Computed values

AcSn2Br7 (Pmn21); r2SCAN+rVV10; magnetization M: 0.00 Bohr magnetons per atom